crystal; system; method; shortest bond from adsorbate N to surface Mo [Å]
NMe3 adsorbed on bare Mo(110); undissociated, 0.89 molecules/nm²; rev-vdW-DF2; 2.42